First-principles data

compound; space group; system; method; result; experiment
LiFe8O12; P1; -; r²SCAN+U; "density 4.84 g/cm³; energy above competing phases 12 meV/atom"; -
Nb3Au2 intermetallic; I4/mmm, No. 139; -; r2SCAN; "density 12.63 g/cm³; energy above competing phases -33 meV/atom; cohesive energy 5.42 eV/atom; states at Fermi level 0.68 per eV per atom"; -
ordered BeTe0.5S0.5; I-42d, No. 122; -; r²SCAN+rVV10; "density 4.09 g/cm³; energy above competing phases 69 meV/atom; cohesive energy 4.12 eV/atom"; -
NaCl-type cerium monoxide; -; non-spin-polarized; r2SCAN; "density 8.46 g/cm³; cohesive energy 6.47 eV/atom; states at Fermi level 0.935 per eV per atom"; CeO (Fm-3m): density = 7.9 g/cm³
C2S7Cl6; P-1, No. 2; -; r²SCAN+D4; "density 2.01 g/cm³; energy above competing phases 99 meV/atom"; -
cesium nickel fluoride Cs7Ni4F15; P2_1/c, No. 14; -; r²SCAN+U; "density 4.91 g/cm³; energy above competing phases -6 meV/atom"; -
LiMgAl2 intermetallic; Fm-3m, No. 225; -; r2SCAN; "density 1.99 g/cm³; cohesive energy 2.60 eV/atom; states at Fermi level 0.356 per eV per atom"; -
ZrV3C; Pnma; -; r2SCAN; "density 6.54 g/cm³; energy above competing phases 100 meV/atom; cohesive energy 5.78 eV/atom; states at Fermi level 0.85 per eV per atom"; -
hafnium gallium nitride Hf3GaN; Cmcm, No. 63; -; r2SCAN; "density 12.60 g/cm³; energy above competing phases -46 meV/atom; cohesive energy 6.47 eV/atom; states at Fermi level 0.47 per eV per atom"; -
cubic cesium strontium chloride; Pm-3m, No. 221; -; r²SCAN+rVV10; "density 3.05 g/cm³; energy above competing phases 36 meV/atom; cohesive energy 4.01 eV/atom"; -
Ba2Sr(PO4)2; R-3m, No. 166; -; r2SCAN; "density 4.97 g/cm³; energy above competing phases 9 meV/atom; cohesive energy 5.87 eV/atom"; -
cotunnite-type barium bromochloride; -; -; r²SCAN+rVV10; "density 4.33 g/cm³; energy above competing phases 82 meV/atom; cohesive energy 4.42 eV/atom"; BaBrCl (Pnma): density = 4.5 g/cm³ (Eu-doped)